## hexagonal MnAuCu6 (P-6m2, hexagonal), neutral antisite manganese on the copper sublattice (site 1 of 2), 24 atoms per supercell, pure elements as reference
r2SCAN+rVV10 results
remark: not the ground state
formation energy: 0.04 eV

## orthorhombic ScFe2CP (Cmcm, orthorhombic), neutral iron monovacancy, 30 atoms per supercell, pure elements as reference
HSE06 results
remark: doubtful: it includes the strain energy of another functional's geometry
formation energy: 1.10 eV

## tetragonal Ti2NbGe2 (P4/mbm, tetragonal), neutral titanium monovacancy, 40 atoms per supercell, pure elements as reference
r2SCAN+SOC results
formation energy: 3.22 eV

## tetragonal MgAg2Cu (I-4m2, tetragonal), neutral hydrogen at an interstitial site, 36 atoms per supercell, pure elements as reference
HSE06 results
remark: doubtful: it includes the strain energy of another functional's geometry
formation energy: 0.58 eV